[GW (G0W0 from LDA)] B1 potassium fluoride, +2% uniaxial strain along [001]: calculated band-gap energy = 10.12 eV [experiment: unstrained KF (Fm-3m): band gap 10.5 eV]
[PBE0] InAl2Sb3 (I-4m2): calculated band-gap energy = 2.04 eV
[HSE06@PBE] BiNO4 (I41/amd, tetragonal): calculated band-gap energy = 4.17 eV
[SCAN] AlMo2W (P2/m, monoclinic): calculated band-gap energy = 0.00 eV
[HSE06@PBE] LaLuTa2O8 (P2): calculated band-gap energy = 5.94 eV
[PBEsol] CsH4Rb3 (Pm-3m, cubic), +0.75% uniaxial strain along [110]: calculated band-gap energy = 2.24 eV
[r2SCAN] Fe4SrZr (F-43m, cubic): calculated band-gap energy = 0.00 eV
[GW (G0W0 from PBE)] antifluorite rubidium sulfide (Fm-3m, cubic): calculated band-gap energy = 3.66 eV
[PBE+rVV10L] Si2GeSn (P3m1), +2.4% biaxial strain in the (11-20) plane: calculated band-gap energy = 0.00 eV
[GFN1-xTB (tight binding)] karrooite (MgTi2O5) (Cmcm): calculated band-gap energy = 1.81 eV [experiment: band gap 3.6 eV (298 K)]
[PBEsol] AgBr6K2Sb (Fm-3m, cubic), at 2 GPa: calculated band-gap energy = 0.44 eV
[vdW-DF-C09] As4Ga5Sb (R3m, rhombohedral), -1% biaxial strain in the (10-10) plane: calculated band-gap energy = 0.00 eV
[PBEsol] YIn4N5 (C2/m), on the lattice of YSc4N5: calculated band-gap energy = 0.99 eV
[optB88-vdW] PbSe2Sn3Te2 (I4/mmm, tetragonal), +3% biaxial strain in the (001) plane, other dimensions held: calculated band-gap energy = 0.00 eV
[PBE] STeZn2 (R3m, rhombohedral): calculated band-gap energy = 0.37 eV [experiment: ZnS0.5Te0.5 (alloy): band gap 2.36 eV]
[HSE06] wurtzite boron arsenide: calculated band-gap energy = 1.84 eV [experiment: BAs (F-43m): band gap 1.8 eV (approximate value)]